Formula & Symmetry & Case & Theory & Maximum directional lattice thermal conductivity at room temperature from the Boltzmann transport equation with r2SCAN [W/(m·K)] & Direction-averaged phonon thermal conductivity of the isotopically pure crystal at room temperature from the Boltzmann transport equation with r2SCAN [W/(m·K)] & τ$_{4ph}$⁻¹/τ$_{tot}$⁻¹ for heat-carrying modes (r2SCAN-BTE, T = 300 K) [%] & Phonon mean-free-path at a normalised accumulated thermal conductivity of 0.5 at room temperature (Peierls–Boltzmann equation, r²SCAN) [nm] & a-axis lattice thermal conductivity at room temperature (r2SCAN, phonon BTE) [W/(m·K)] & κ$_{lat}$,b (300 K, BTE, r2SCAN) [W/(m·K)] \\
\hline
Zn$_{5}$Se$_{4}$S & No. 82 & temperature: 300, grain: 20 & r2SCAN meta-GGA & 16.94 & 17.17 & 12.7 & 276.8 & 16.94 & 16.94 \\